First-principles data

r2SCAN predicts that Hf$_{4}$AlC$_{2}$S (P$\bar{6}$m2, no. 187) has a highest phonon energy ħω_max of 78 meV.

PBEsol with spin–orbit coupling predicts that Y$_{3}$Ir$_{2}$In$_{3}$ (P$\bar{6}$2m, no. 189) has a highest phonon energy ħω_max of 24 meV.

r2SCAN predicts that TaW (Cm, no. 8) has a highest phonon energy ħω_max of 25 meV.

r2SCAN predicts that TmPt2Sn (P63/mmc) has a highest phonon energy ħω_max of 24 meV.

r2SCAN gives LaRu2P2 (I4/mmm) a highest phonon energy ħω_max of 50 meV.

PBEsol with spin–orbit coupling gives Ca$_{2}$Ir$_{2}$Cu (Immm, no. 71) a highest phonon energy ħω_max of 31 meV.

PBEsol with spin–orbit coupling predicts that ScZr3Sn2C2 (P3m1) has a highest phonon energy ħω_max of 72 meV.

r2SCAN predicts that BaPdIn$_{6}$ (P4/mmm, no. 123) has a highest phonon energy ħω_max of 23 meV.

PBEsol on HSE06 bands with spin–orbit coupling gives holes in Al2SbAs (P-4m2) a highest phonon energy ħω_max of 46 meV.

r2SCAN predicts that SrPdSi$_{3}$ (I4mm, no. 107) has a highest phonon energy ħω_max of 44 meV.

r2SCAN gives Co2PdTe4 (Fd-3m) a highest phonon energy ħω_max of 31 meV.

r2SCAN predicts that Ti$_{6}$Ni$_{7}$Ga$_{16}$ (Fm$\bar{3}$m, no. 225) has a highest phonon energy ħω_max of 39 meV.

r2SCAN predicts that L12 LaTl$_{3}$ has a highest phonon energy ħω_max of 15 meV.

r2SCAN predicts that Nb$_{2}$CS MAX phase (P6$_{3}$/mmc, no. 194) has a highest phonon energy ħω_max of 80 meV.

r2SCAN predicts that La$_{10}$Sn$_{4}$O$_{3}$ (I4/mmm, no. 139) has a highest phonon energy ħω_max of 45 meV.

r2SCAN gives BaNb$_{7}$O$_{9}$ (P4/mmm, no. 123) a highest phonon energy ħω_max of 79 meV.

r2SCAN predicts that TaW$_{7}$ (Im$\bar{3}$m, no. 229) has a highest phonon energy ħω_max of 28 meV.

r2SCAN gives SrIrP (P213) a highest phonon energy ħω_max of 52 meV.

r2SCAN predicts that Ti$_{2}$SnC MAX phase has a highest phonon energy ħω_max of 77 meV.

r2SCAN predicts that MgRuSn$_{4}$ (I4/mcm, no. 140) has a highest phonon energy ħω_max of 35 meV.

PBEsol with spin–orbit coupling predicts that 1T-PdTe$_{2}$ has a highest phonon energy ħω_max of 23 meV.

PBEsol with spin–orbit coupling predicts that InSb$_{2}$Te$_{4}$ (R$\bar{3}$m, no. 166) has a highest phonon energy ħω_max of 19 meV.

PBEsol with spin–orbit coupling gives W$_{2}$CoB$_{2}$ (Immm, no. 71) a highest phonon energy ħω_max of 86 meV.